1. TiCu5Sb in P4/mmm, tetragonal: PET-OMat-S (machine-learned potential) energy of formation 0.13 eV/atom
2. Hf2WIn in P4/mmm, tetragonal: AM05 energy of formation -0.14 eV/atom
3. CdSnSe in P3m1, trigonal: DFT (LDA) energy of formation -0.17 eV/atom
4. NaLi2AgI4 in I-42m: MACE-MPA-0 (machine-learned potential) energy of formation -1.12 eV/atom